Computed values

[DFT (r2SCAN)] As1 Nb1 Si1, (100) surface slab, ~10 Å thick, outermost As replaced by Sn: electron work function = 4.42 eV